Q: What does HSE06+D3(BJ) give for HgSbAs (No. 12)?
A: The theoretical band gap is 0.00 eV.

Q: What does r²SCAN give for Ca2La2Pd2CuAg (Cm) (at 0.5 GPa)?
A: The theoretical band gap is 0.00 eV.

Task: estimate the PBEsol+DMFT result for Ti$_{3}$Se$_{5}$Te (No. 146).
Answer: theoretical band gap 0.00 eV

In experiments on Ti2AlN (P63/mmc), the band gap is 0 eV (MAX phase, a metal, no gap).
Q: What does DFT-LDA give for Ti$_{2}$AlN MAX phase?
A: The theoretical band gap is 0.00 eV.

Q: What does HSE give for AgCuAl$_{4}$ (No. 12)?
A: The theoretical band gap is 0.00 eV.

Task: estimate the B1WC result for Rb2NaSbO4 (I-4).
Answer: theoretical band gap 4.28 eV

Q: What does DD-r²SCANH give for Cs$_{2}$UO$_{4}$ (No. 65) (+2% uniaxial strain along [100]) (remark: doubtful: the step to a band edge, which was taken from another method's bands, may not hold here)?
A: The theoretical band gap is 5.97 eV.

Q: What does PBEsol+DMFT give for MnCo2Al5 (I4/mmm)?
A: The theoretical band gap is 0.00 eV.

Task: estimate the GGA-PBEsol result for Pb$_{3}$Zn$_{2}$S$_{2}$Te$_{3}$ (No. 44) (remark: doubtful: the gap is so narrow that the bands may be crossed or inverted).
Answer: theoretical band gap 0.08 eV

Task: estimate the HISS result for FeCo$_{3}$Pd (No. 44).
Answer: theoretical band gap 0.00 eV

Q: What does TM give for HfSn$_{3}$S$_{6}$Se$_{2}$ (No. 156)?
A: The theoretical band gap is 0.57 eV.

Task: estimate the HSE06+D3(BJ) result for NbWZr2S8 (P3m1).
Answer: theoretical band gap 0.00 eV

Task: estimate the DSH result for Al2PAs (R3m) (-2.4% biaxial strain in the (10-10) plane, other dimensions held).
Answer: theoretical band gap 2.00 eV

Q: What does GGA-PBEsol give for PdNiPtSi2 (Pmc21) (+2.4% biaxial strain in the (100) plane)?
A: The theoretical band gap is 0.00 eV.

Task: estimate the DD-RSH-CAM result for PbH$_{4}$O$_{2}$Br$_{2}$ (No. 12).
Answer: theoretical band gap 5.66 eV

Q: What does GGA-PBEsol give for Y$_{3}$Pd$_{2}$In$_{3}$ (No. 189) (-1.6% biaxial strain in the (0001) plane)?
A: The theoretical band gap is 0.00 eV.

Task: estimate the evGW0@r²SCAN result for Cd2Hg2ZnSe3S2 (Cm) (+1% biaxial strain in the (100) plane).
Answer: theoretical band gap 0.86 eV

Q: What does r²SCAN give for Cs2LiFeC6N6 (Fm-3m)?
A: The theoretical band gap is 0.00 eV.

Task: estimate the SOGGA result for Pb$_{2}$CdS$_{2}$Se (No. 12).
Answer: theoretical band gap 0.34 eV

Task: estimate the HSE result for Mn6S4SeTe (Cm) (+1.5% uniaxial strain along [001], other dimensions held) (remark: not the ground state).
Answer: theoretical band gap 1.32 eV

Task: estimate the HSE result for CoCu$_{2}$ (No. 164).
Answer: theoretical band gap 0.00 eV

Q: What does r²SCAN+rVV10 give for MoVS$_{3}$Se (No. 6) (on the lattice of HfVS3Se)?
A: The theoretical band gap is 0.00 eV.

Q: What does HSE give for PbSi$_{4}$C (No. 156)?
A: The theoretical band gap is 0.00 eV.

Q: What does DFT-LDA give for NbWSe$_{5}$ (No. 11) (+2.4% biaxial strain in the (100) plane)?
A: The theoretical band gap is 0.00 eV.